Calculated properties

We ran DFT-r2SCAN on cubic AsIn4Te3 (Pm-3m) and found that its mass per unit volume is 6.71 g/cm^3, its decomposition energy ΔEd (compound minus competing phases) is 158 meV/atom, its cohesive energy Ec is 2.71 eV atom⁻¹ and its DOS at the Fermi level is 0.31 per eV per atom.
When Li7PbBi7ZnCl32 (P-4) is calculated with r²SCAN+rVV10, the heat of formation is -1.49 eV atom⁻¹.
We ran HSE06+D3 on PbBi2Te2Se2 (R-3m) and found that its calculated minimum vertical gap between the valence and conduction bands is 0.44 eV, its mass per unit volume is 8.27 g/cm^3 and its decomposition energy ΔEd (compound minus competing phases) is 0 meV/atom.
We ran r²SCAN+rVV10 on a (01-15)-oriented rhombohedral SnTe4 surface (R-3m) and found that its workfunction is 4.65 eV.
We ran DFT-r2SCAN on cubic CoIrTi6 (Pm-3) and found that its max. atomic moment is 0.98 Bohr magnetons, its saturation magnetization is 0.22 T and its Fermi-level spin polarization magnitude is 9 %.
When tetragonal MnO8Tb2V (I-4m2) is calculated with r²SCAN+rVV10, the mass per unit volume is 5.79 g/cm^3 and the decomposition energy ΔEd (compound minus competing phases) is 38 meV/atom.
When Cu2Pd2O3 (I41/amd) (temperature: 900, bands: hse06, carriers: electrons, doping: 19) is calculated with strained cells' levels (r²SCAN, without spin-orbit coupling), the deformation potential constant E1 for electrons is 5.4 eV.
When monoclinic Cu4SrZn2 (P21/c) is calculated with r²SCAN, at 300 K with vibrations, the r2SCAN volume at 300 K including vibrational effects is 16.05 Å^3/atom.